Pd$_2$Au$_2$Ag$_3$ (C2/m) by optB88-vdW → mean density of states in a window of roughly ±0.2 eV centred on E$_F$ 0.309 states/eV per atom
TiNbMo (P3m1), (11-20) surface, 8.9 Å film by r2SCAN+D3(BJ)-ATM+SOC → mean density of states in a window of roughly ±0.2 eV centred on E$_F$ 1.137 states/eV per atom
FeIr$_2$Pd(11-20) (R-3m), slab thickness = 4.0 Å by vdW-DF → mean density of states in a window of roughly ±0.2 eV centred on E$_F$ 1.145 states/eV per atom, near-E$_F$ spin polarization 3.51 %, largest atomic spin magnetic moment 2.793 μ_B
Ti$_4$Ru$_5$Ga(110) (P4/mmm), slab thickness = 8.6 Å by HSE06 hybrid DFT → mean density of states in a window of roughly ±0.2 eV centred on E$_F$ 0.462 states/eV per atom
La$_2$IrGe, slab cut parallel to the (100) plane, thickness ≈ 11 Å, indices referred to the ordered cell by r2SCAN meta-GGA → mean density of states in a window of roughly ±0.2 eV centred on E$_F$ 0.781 states/eV per atom
tetragonal Heusler MnRh$_2$Sb(100), slab thickness = 6.1 Å by HSE06 hybrid DFT → mean density of states in a window of roughly ±0.2 eV centred on E$_F$ 0.439 states/eV per atom, near-E$_F$ spin polarization 13.59 %, largest atomic spin magnetic moment 4.573 μ_B
Au$_2$Pd$_3$Sn$_2$ (C2/m) by r2SCAN+SOC → mean density of states in a window of roughly ±0.2 eV centred on E$_F$ 0.300 states/eV per atom
Mg$_8$AuAl$_2$(001) (Immm), slab thickness = 14.3 Å by BEEF-vdW (remark: doubtful) → mean density of states in a window of roughly ±0.2 eV centred on E$_F$ 0.411 states/eV per atom
Sc$_2$HfIr$_2$(11-20) (P-3m1), slab thickness = 6.7 Å by optB88-vdW → mean density of states in a window of roughly ±0.2 eV centred on E$_F$ 0.896 states/eV per atom
CaZn$_3$Ge$_2$(100) (C2/m), slab thickness = 21.5 Å by vdW-DF3-opt2 → mean density of states in a window of roughly ±0.2 eV centred on E$_F$ 0.275 states/eV per atom
LaZnSi(110) (I4$_1$md), slab thickness = 4.5 Å by r2SCAN+SOC → mean density of states in a window of roughly ±0.2 eV centred on E$_F$ 0.608 states/eV per atom
V$_3$SiC(110) (Cmcm), slab thickness = 5.8 Å by HSE06 hybrid DFT → mean density of states in a window of roughly ±0.2 eV centred on E$_F$ 0.510 states/eV per atom
Au2Ag2SnBi (I4mm), (100) surface, 4.1 Å film by DFT (PBEsol) (remark: doubtful) → mean density of states in a window of roughly ±0.2 eV centred on E$_F$ 0.393 states/eV per atom
CaPdBi, slab cut parallel to the (100) plane, thickness ≈ 11 Å, indices referred to the ordered cell, In substituted for the outermost Bi by r2SCAN meta-GGA → mean density of states in a window of roughly ±0.2 eV centred on E$_F$ 0.486 states/eV per atom
CaFeIrP$_2$(100) (I-4m2), slab thickness = 5.8 Å by HSE06 hybrid DFT → mean density of states in a window of roughly ±0.2 eV centred on E$_F$ 0.310 states/eV per atom
FeCo$_8$(100) (I4/mmm), slab thickness = 3.7 Å by vdW-DF-cx+SOC → mean density of states in a window of roughly ±0.2 eV centred on E$_F$ 1.611 states/eV per atom, largest atomic spin magnetic moment 2.336 μ_B, maximum on-site orbital magnetic moment (absolute value) 0.117 μ_B
Ti$_6$Al$_2$O, slab cut parallel to the (0001) plane, thickness ≈ 9 Å, indices referred to the ordered cell, Sn substituted for the outermost Ti by r2SCAN meta-GGA → mean density of states in a window of roughly ±0.2 eV centred on E$_F$ 0.558 states/eV per atom
Mn$_2$Co$_3$Ge(10-10) (P-3m1), slab thickness = 10.4 Å by r2SCAN meta-GGA → mean density of states in a window of roughly ±0.2 eV centred on E$_F$ 0.521 states/eV per atom, near-E$_F$ spin polarization 38.28 %, largest atomic spin magnetic moment 3.871 μ_B
MnFeS$_2$ (P-4m2), ultrathin sheet, number of layers: 1 by r2SCAN+D3(BJ) → mean density of states in a window of roughly ±0.2 eV centred on E$_F$ 0.879 states/eV per atom, near-E$_F$ spin polarization 2.96 %, largest atomic spin magnetic moment 3.672 μ_B
Sc$_6$GeS$_5$(010) (C2/m), slab thickness = 16.5 Å by DFT (PBEsol) → mean density of states in a window of roughly ±0.2 eV centred on E$_F$ 0.503 states/eV per atom
Sc3RhGaAl2Sn2, (010) film, about 12 Å thick ({10-10} on the underlying hexagonal axes), with Zr for the outermost Sc by r2SCAN meta-GGA → mean density of states in a window of roughly ±0.2 eV centred on E$_F$ 0.248 states/eV per atom
TiAl$_5$ (C2/m) by HSE06 hybrid DFT → mean density of states in a window of roughly ±0.2 eV centred on E$_F$ 0.511 states/eV per atom
SrPd$_2$InSn, slab cut parallel to the (100) plane, thickness ≈ 9 Å, indices referred to the ordered cell, Ge substituted for the outermost Sn by vdW-DF2 → mean density of states in a window of roughly ±0.2 eV centred on E$_F$ 0.634 states/eV per atom
MgScZnIn (F-43m), (110) surface, 12.0 Å film by HSE06 hybrid DFT (remark: doubtful) → mean density of states in a window of roughly ±0.2 eV centred on E$_F$ 0.372 states/eV per atom